DFT results

Crystal  Symmetry  Case  Method  Largest principal value of the r2SCAN BTE lattice thermal conductivity tensor at 300 K [W/(m·K)]  Direction-averaged phonon thermal conductivity of the isotopically pure crystal at 300 K from the Boltzmann transport equation with r2SCAN [W/(m·K)]  Relative weight of four-phonon processes in the scattering of heat-conducting phonons at 300 K (r2SCAN Boltzmann transport) [%]  Phonon mean free path at 50% cumulative lattice thermal conductivity at 300 K (BTE, r2SCAN) [nm]  Lattice thermal conductivity along the a axis at 300 K from the Boltzmann transport equation with r2SCAN [W/(m·K)]  κ_lat,b (300 K, BTE, r2SCAN) [W/(m·K)]
InSnTaO6  P321  temperature: 300  r2SCAN  7.87  7.82  3.2  96.3  7.87  7.87